r2SCANh run on Zn4Mg2Se4TeS (space group Cm) finished: calculated band gap = 1.94 eV
PBEsol+D3 run on BaLa2O4 (space group Fd-3m) finished: calculated band gap = 3.45 eV
DFT (PBEsol) run on K₂YCoO₄ (space group Pm) (remark: doubtful: the gap is so narrow that the bands may be crossed or inverted) finished: calculated band gap = 0.11 eV
r2SCAN+D4 run on CaCu₂SiS₄ (space group I-42m) finished: calculated band gap = 2.06 eV